| crystal | symmetry | system | functional | result |
|---|---|---|---|---|
| D019 Ti3Ga | P63/mmc | - | r2SCAN, for its lowest face | surface energy 2.03 J/m²; work function 4.10 eV |
| tetragonal magnesium fluoride | - | temperature: 300 | r2SCAN | lattice thermal conductivity in its best direction at 300 K by the Boltzmann equation in r2SCAN 29.60 W/(m K); lattice thermal conductivity in r2SCAN at 300 K in the worst direction 18.67 W/(m K); ratio of the lattice thermal conductivity in r2SCAN at 300 K in the best direction to that in the worst 1.6; mean lattice thermal conductivity with one isotope of each element at 300 K by the Boltzmann equation in r2SCAN 22.66 W/(m K); mean width of the phonons, as a share of their frequency, at 300 K by the Boltzmann equation in r2SCAN 1.2 %; free path beyond which half of the heat is carried at 300 K by the Boltzmann equation in r2SCAN 15.5 nm |